DFT results

Compound; Space group; Functional; Calculated lowest direct bandgap [eV]
SnSi7; P-4m2; PBE0; 1.659